Calculated properties

* KAu(IO3)4 in C2: r2SCAN meta-GGA single-crystal elastic constant C44 14.2 GPa, single-crystal elastic constant C55 21.7 GPa, single-crystal elastic constant C66 13.7 GPa, single-crystal elastic constant C15 -1.2 GPa, single-crystal elastic constant C25 -5.5 GPa, single-crystal elastic constant C35 8.1 GPa
* MnPd3Sb4Sr2 in P-4m2: r2SCAN meta-GGA single-crystal elastic constant C11 106 GPa, single-crystal elastic constant C12 50.5 GPa, single-crystal elastic constant C13 64.1 GPa, single-crystal elastic constant C33 110 GPa, single-crystal elastic constant C66 24.3 GPa
* Nb2PdS6 in C2/m: r²SCAN+rVV10 single-crystal elastic constant C11 41.8 GPa, single-crystal elastic constant C12 14.0 GPa, single-crystal elastic constant C13 21.2 GPa, single-crystal elastic constant C22 180 GPa, single-crystal elastic constant C23 29.5 GPa, single-crystal elastic constant C33 175 GPa
* NiAu5 in C2/m: r2SCAN meta-GGA single-crystal elastic constant C46 -6.6 GPa
* B6O16Si2Sr3 in P-1: r2SCAN meta-GGA single-crystal elastic constant C44 48.2 GPa, single-crystal elastic constant C55 77.9 GPa, single-crystal elastic constant C66 41.4 GPa, single-crystal elastic constant C14 -3.5 GPa, single-crystal elastic constant C15 1.4 GPa, single-crystal elastic constant C16 4.3 GPa
* La2SeF4 in P42/mnm: r2SCAN meta-GGA single-crystal elastic constant C11 113 GPa, single-crystal elastic constant C12 88.4 GPa, single-crystal elastic constant C13 70.8 GPa, single-crystal elastic constant C33 183 GPa, single-crystal elastic constant C44 52.2 GPa, single-crystal elastic constant C66 47.6 GPa
* BCo2IrSc in P4/mmm: r2SCAN meta-GGA single-crystal elastic constant C11 316 GPa, single-crystal elastic constant C12 110 GPa, single-crystal elastic constant C13 65.2 GPa, single-crystal elastic constant C33 461 GPa, single-crystal elastic constant C44 70.7 GPa, single-crystal elastic constant C66 69.6 GPa
* N2V3 in R-3c: r2SCAN meta-GGA single-crystal elastic constant C11 496 GPa, single-crystal elastic constant C12 172 GPa, single-crystal elastic constant C13 226 GPa, single-crystal elastic constant C33 459 GPa, single-crystal elastic constant C44 130 GPa, single-crystal elastic constant C14 -21.7 GPa